Simulation summary

compound & space group & theory & result \\
\hline
BaC6 & P63/mmc & r2SCAN meta-GGA & electron occupation of the 5p subshell per barium atom 5.9; occupied Ba 5p band center relative to the Fermi level -14.48 eV; electron occupation of the 2p subshell per carbon atom 3.0; occupied C 2p band center relative to the Fermi level -7.82 eV \\
C$_{11}$H$_9$Cl$_2$N$_3$O$_4$ & P-1 & r2SCAN+rVV10 & electron occupation of the 2p subshell per carbon atom 2.4; DOS-weighted average of E − E$_{VBM}$ over occupied C 2p states -5.85 eV; electron occupation of the 1s subshell per hydrogen atom 0.6; DOS-weighted average of E − E$_{VBM}$ over occupied H 1s states -7.29 eV; electron occupation of the 2p subshell per oxygen atom 4.6; DOS-weighted average of E − E$_{VBM}$ over occupied O 2p states -4.22 eV \\